| crystal | symmetry | theory | mean distance from Ba to its 9 nearest neighbours [Å] |
|---|---|---|---|
| BaSr₃V₂O₈ | Amm2 | DFT (r2SCAN) | 2.716 |